First-principles data

| formula | space group | system | theory | remark | surface energy σ [J m⁻²] |
|---|---|---|---|---|---|
| hexagonal Nb2Mn3Al intermetallic | P6_3/mmc | (11-20) slab | r2SCAN | - | 2.27 |
| monoclinic bismuth ruthenium oxide (Bi2RuO6) | C2/c | (110) slab | r2SCAN | perhaps lowered by a distortion | 0.69 |